DFT results

formula & space group & method & result \\
\hline
TaNbCN & Pmm2 & DFT-PBE & cell length a 2.875 Å; unit-cell parameter b 3.010 Å; unit-cell parameter c 10.39 Å; density 11.07 g/cm³; mean distance to the closest neighbouring atom 2.243 Å \\
Na$_4$LiF$_5$ & I4/mmm & DFT-r2SCAN & CBM effective mass 0.63 m_e \\